DFT results

NiSn [P6₃/mmc, No. 194], -0.75% axial strain in the [0001] direction | HSE06 | calculated band gap 0.00 eV
MgRhPdZn [F-43m, No. 216] | LDA | formation energy -0.58 eV per atom
SnGe6C [P3m1], +2.25% uniaxial strain along [0001] | GFN1-xTB (tight binding) | lowest optical phonon at the zone centre (negative if imaginary) 20.64 cm⁻¹
Ti4Al3 [P6/mmm] | MS0 | formation energy -0.36 eV per atom
Ti₃C₂N [P-3m1, No. 164], +2.4% axial strain in the [1-100] direction | GFN1-xTB (tight binding) | energy relative to the unstrained cell 5.633 meV/atom | uniaxial stress, positive in tension 7.525 GPa
SiSbTe₃ [R-3, No. 148] | LDA | formation energy -0.10 eV per atom
AuF2 [Cmce], -1% uniaxial strain along [001] | r2SCAN+D3(BJ) | lowest optical phonon at the zone centre (negative if imaginary) -124.7 cm⁻¹
CsRbK₂CdAs₂ [R3m, No. 160] | r2SCAN | formation energy -0.54 eV per atom